Within PBEsol, BaSrZrNbO6 (F-43m) is found to have an atomic volume of 13.8 Å³ per atom.
SnGe$_9$Si$_6$ (P3m1) was studied in PBE, where its atomic volume equals 23.2 Å³ per atom.
Sn$_3$HfO$_8$ (Cmmm) (-1% biaxial strain in the (001) plane) was studied in PBE, where its atomic volume equals 12.5 Å³ per atom.
CoMnNa$_2$As$_2$ (P$\bar{4}$m2) (-0.8% biaxial strain in the (110) plane) was studied in MACE-MPA-0 (machine-learned potential), where its strain energy per atom equals 0.519 meV per atom and its ⟨σ$_∥$⟩ (tension positive) equals -0.584 GPa.